Q: What does PBEsol give for Ge₂SiN₄ (Pm) (remark: doubtful)?
A: The harmonic mean of the directional hole effective masses is 6.000 m_0.

Q: What does GLLB-SC give for ordered In₀.₅Ga₁.₅O₃ (R3) (uniaxially strained by -2.25% along [0001]) (remark: doubtful)?
A: The harmonic mean of the directional hole effective masses is 1.940 m_0.

Task: estimate the PBEsol result for Pb3LaTa3O12 (R3m).
Answer: harmonic mean of the directional hole effective masses 0.842 m_0

Task: estimate the PBEsol result for BaCaZr2O6 (Cmmm).
Answer: harmonic mean of the directional hole effective masses 1.221 m_0

Q: What does PBE give for TaVO₅ (P2₁/m) (+2.4% biaxial strain parallel to (001), zero out-of-plane strain)?
A: The harmonic mean of the directional hole effective masses is 2.353 m_0, the E_strained − E_unstrained is 11.75 meV/atom and the half-trace of the in-plane stress tensor (compression negative) is 5.525 GPa.

Q: What does PBEsol give for ordered Al₀.₂₅In₀.₇₅Sb₀.₂₅P₀.₇₅ (R3m)?
A: The harmonic mean of the directional hole effective masses is 0.146 m_0.

Task: estimate the rev-vdW-DF2 result for diantimony trisulfide (C2/m).
Answer: harmonic mean of the directional hole effective masses 1.655 m_0

Q: What does LDA give for Li₂PdSe₂ (Immm) (remark: doubtful: the gap is so narrow that the bands may be inverted)?
A: The harmonic mean of the directional hole effective masses is 1.184 m_0.